{"formula": "Li2BaPa2O7", "sg": "I4/mmm, No. 139", "xc": "HSE06", "calculated energy gap [eV]": 5.03}
{"formula": "Hf5Se4", "sg": "I4/m, No. 87", "xc": "HSE06", "calculated energy gap [eV]": 0.00}
{"formula": "Fe3N2", "sg": "Pbcm, No. 57", "xc": "HSE06", "calculated energy gap [eV]": 0.64}
{"formula": "CaIrVO6", "sg": "C2/c, No. 15", "xc": "r²SCAN", "calculated energy gap [eV]": 0.82}